Computed values

When As/GaAs(110) (single adatom, bare surface) is calculated with r2SCAN+rVV10, the adatom–Ga bond length (shortest) at the most stable site is 2.37 angstrom, the elevation above the unadsorbed surface's outermost atom at the energetically lowest site is 1.10 angstrom, the Bader charge at the preferred adsorption site is -0.21 e and the abs(ms) of the adatom from Hirshfeld partitioning, lowest-energy adsorption site is 0.65 Bohr magnetons.